Calculated properties

Crystal, Case, Theory, Remark, Y seg. energy vs. mid-slab position (favourable when negative) [eV per Y]
"slab model of the orthorhombic Pca21 HfO2 (111) surface (free-standing, 6 cation layers)", "polar axis c, 1 OH⁻ on the positive face and 1 H⁺ on the negative face, with 2 Y for Hf and 1 O vacancy per 45 Å² cell, dopants in the outermost cation layer at the negative face", LDA on r²SCAN+rVV10 geometries, the same calculation in r2SCAN+rVV10 missed its lab check; includes a lasting rearrangement of the host, -0.798